Q: What does r2SCAN give for Hf2GeAs (P63/mmc)?
A: The bulk modulus is 126 GPa.

Task: estimate the r2SCAN, without spin-orbit coupling, over all directions result for monoclinic CuMgBeAlS4 (Pc).
Answer: electron effective mass 0.47 electron masses

Task: estimate the r2SCAN+rVV10 result for monoclinic Ba2SrBeO4 (P21/c).
Answer: volume 16.4 Å³ per atom

Task: estimate the r2SCAN result for orthorhombic Mg2ZrSn2Se8 (P212121).
Answer: bulk modulus 44 GPa

Task: estimate the r2SCAN+U result for a (10-1)-oriented surface of triclinic Y5V2O12 (P-1).
Answer: adsorption energy of H on an anion -0.77 eV

Q: What does r2SCAN+rVV10 give for K6LiMg4AlSb2As4 (C222)?
A: The formation energy is -0.78 eV per atom.

Q: What does r2SCAN give for tetragonal FeAl2Te (P4/nmm) (remark: the magnetic order is undecided)?
A: The largest atomic moment is 2.05 μB, the magnetisation is 0.00 T, the size of the spin polarisation at Fermi level is 0.00 % and the lead of parallel spins over the best other order is -3 meV per magnetic atom.

Q: What does r2SCAN+rVV10 give for tetragonal Ag3Ga4Se8 (P-4)?
A: The magnetic moment is 0.00 μB per atom.

Task: estimate the r2SCAN result for hexagonal Ni3GaTe2 (P63/mmc).
Answer: largest atomic moment 0.45 μB, magnetisation 0.02 T and size of the spin polarisation at Fermi level 2 %

Task: estimate the r2SCAN+U result for a (11-1)-oriented surface of triclinic Al3VO6 (P-1).
Answer: ionization energy 4.93 eV

Task: estimate the r2SCAN result for the (001) surface of Sr3Cu2Mo4O16 (P-1) (remark: on (001), S next to Cu, H to O).
Answer: barrier to splitting adsorbed H2S in r2SCAN 0.22 eV, transition-state energy for splitting H2S in r2SCAN -0.5 eV and energy of H2S's fragments side by side in r2SCAN -0.57 eV

Task: estimate the r2SCAN result for rhombohedral Ag4TiSn3Te8 (R-3m).
Answer: formation energy -0.25 eV per atom

Task: estimate the BEEF-vdW result for tetragonal Sc4Zr2Ti3Al19 (P4/mmm) (remark: the magnetic order is undecided).
Answer: magnetic moment 0.02 μB per atom

Q: What does r2SCAN give for cubic BaCe(O2)3 (Pm-3)?
A: The bulk modulus is 118 GPa.

Task: estimate the r2SCAN result for a (13-1)-oriented surface of monoclinic AgBi5Ta4O18 (Cm).
Answer: surface energy 0.96 J/m²

Q: What does PBEsol, with faces that a learned potential relaxed and DFT didn't give for cubic NaCuS (P213)?
A: The formation energy of a 5 nm particle, from slabs that a learned potential relaxed and DFT didn't is -0.567 eV per atom.